[Ru(C2H4NO2)3] (solvent: water), octahedral, doublet, ligand bound by 3 amine N and 3 carboxyl O; ligand, in any protonation state: glycinate by B3LYP-D4/C-PCM with no outer waters => Ru–O(carboxy) bond length, shortest 2.008 angstrom, longest Ru–O coordination bond length to a carboxyl donor atom 2.052 angstrom, d(Ru–N_amine) 2.113 angstrom